First-principles data

Q: What does r2SCAN give for a zirconium atom occupying a titanium lattice site (ZrTi) (12-fold site) in Ga2Ti6P [No. 189] (1 in 18)?
A: The substitution energy is 0.5 eV.

Task: estimate the PBEsol result for an aluminum atom occupying a nickel lattice site (AlNi) (site 1 of 2) in Ni3La4O8 [No. 69] (1 in 6) (remark: doubtful).
Answer: substitution energy -2.7 eV

Q: What does GAM give for an antimony atom occupying a germanium lattice site (SbGe) (site 2 of 2) in Pd2Ge [No. 157] (1 in 9) (remark: doubtful: it includes the strain energy of another functional's geometry)?
A: The substitution energy is 0.3 eV.

Task: estimate the PET-OMat-S+D3(BJ) (machine-learned potential) result for a lutetium atom occupying a hafnium lattice site (LuHf) (site 2 of 2) in Hf4CaSr3O12 [No. 6] (1 in 8).
Answer: substitution energy 1.7 eV